Calculated properties

compound  space group  method  ΔEf [eV/atom]
HfHg₂Se₄  I4̄  GGA-PBEsol  -0.50